With r2SCAN+rVV10, we obtain for rhombohedral Y$_8$GeSi$_3$Te$_4$ (space group R$\bar{3}$m) an average partial charge on yttrium by Bader partitioning of 1.73 e, an average partial charge on germanium by Bader partitioning of -2.07 e, an average partial charge on silicon by Bader partitioning of -2.09 e and an average partial charge on tellurium by Bader partitioning of -1.38 e.
With DFT (r2SCAN), we obtain for orthorhombic Cu$_5$AgZn$_6$ (space group Cmmm) an average partial charge on copper by Bader partitioning of -0.15 e, an average partial charge on silver by Bader partitioning of -0.34 e and an average partial charge on zinc by Bader partitioning of 0.18 e.
With DFT (r2SCAN), we obtain for tetragonal Ca$_3$Ni$_4$Si$_4$N$_3$ (space group I4/mmm) an average partial charge on calcium by Bader partitioning of 1.48 e, an average partial charge on nickel by Bader partitioning of -0.51 e, an average partial charge on silicon by Bader partitioning of 1.07 e and an average partial charge on nitrogen by Bader partitioning of -2.22 e.
Calculations on orthorhombic CuAu$_2$Zn$_6$ (space group Immm) with DFT (r2SCAN) yield a Fermi-level DOS including spin-orbit effects of 0.29 per eV per atom.
Calculations on La4SiPTe2 (space group P2/m) with r2SCAN+rVV10 yield a Fermi-level density of states of 0.32 per eV per atom.
Calculations on cubic MnNiRhSn (space group F$\bar{4}$3m) with DFT (r2SCAN) yield an unscreened free-carrier plasma energy ħω_p of 6.08 eV, a lowest plasmon excitation energy of 14.08 eV, a percentage of solar radiation absorbed by an opaque slab of 45 %, a visible light transmittance of a 10 nm film of 33 % and an absorptive part ε$_2$ of the interband dielectric function averaged from 800 to 2500 nm of 8.1.
With DFT (r2SCAN), we obtain for orthorhombic YIrSn (space group Pnma) an average partial charge on yttrium by Bader partitioning of 1.72 e, an average partial charge on iridium by Bader partitioning of -1.85 e and an average partial charge on tin by Bader partitioning of 0.13 e.
Calculations on tetragonal K$_3$Re$_2$NCl$_{10}$ (space group I4/mmm) with r2SCAN+rVV10 yield an ab-plane effective electron mass of 6.2 m0 and an electron mass parallel to the c-axis of 1.1 m0.